## gas-phase reaction AsH2(iBu) → AsH3 + Me2C=CH2
r2SCAN-D4//PBE0-D3(BJ) results
remark: not checked against measurements
molar enthalpy of reaction, Δ_rH_m, at 298 K: 74.4 kJ/mol